clinopyroxene CrNaGe$_{2}$O$_{6}$, at 600 K; r²SCAN+U; median free path ℓ of the phonons that carry heat 9.5 nm; thermal-conductivity-weighted median phonon group velocity 3.4 km/s; median relaxation time of heat-carrying phonons 2.4 ps
Cr$_{4}$AlSe$_{8}$ (#216), at 300 K; r²SCAN; median free path ℓ of the phonons that carry heat 93 nm; thermal-conductivity-weighted median phonon group velocity 2.1 km/s; median relaxation time of heat-carrying phonons 30 ps
Sm2O2Te (I4/mmm), at 600 K; r²SCAN; median free path ℓ of the phonons that carry heat 3.6 nm; thermal-conductivity-weighted median phonon group velocity 2.4 km/s; median relaxation time of heat-carrying phonons 2.0 ps
HoN (Fm-3m), at 600 K; r²SCAN; median free path ℓ of the phonons that carry heat 11 nm; thermal-conductivity-weighted median phonon group velocity 2.9 km/s; median relaxation time of heat-carrying phonons 4.4 ps